DFT results

At the DFT-HSE06 level, B_C + H near the 4H-SiC/SiO₂ interface (polar faces) (at a depth of 1.3 Å in 4H-SiC, measured from interface 1 between its Si face (0001) and SiO₂) (remark: one site in one model; its depth differs with its charge; not checked against measurements) shows a H binding energy, interstitial reference 7.0 Å into the 4H-SiC (positive = bound), p-type limit with EF at the 4H-SiC VBM of 1.68 eV, a binding energy of H (positive for bound) referenced to the H interstitial 7.0 Å deep in 4H-SiC, EF at midgap of 4H-SiC of 2.27 eV and a hydrogen binding energy (> 0 if bound) relative to the interstitial 7.0 Å within 4H-SiC, EF at the CBM of 4H-SiC of -0.42 eV.